{"formula": "P3Pd7", "sg": "R-3, #148", "xc": "r²SCAN", "absorption of a small sphere in water (400 to 700 nm) [μm²/μm³]": 20, "absorption of a small sphere in water (700 to 1350 nm) [μm²/μm³]": 5.6}
{"formula": "Ca2PtSi2", "sg": "C2/m, #12", "xc": "r²SCAN", "states at the Fermi level per eV per atom of its element (Ca 3d)": 0.25, "states at the Fermi level per eV per atom of its element (Pt 5d)": 0.24, "states at the Fermi level per eV per atom of its element (Si 3p)": 0.37}